{"compound": "MoC", "space_group": "P63/mmc", "system": "(10-10) surface, 10.0 Å film", "method": "DFT (PBE)", "electron work function [eV]": 4.57, "experiment": "MoC (phase not stated): work function = 3.8 eV"}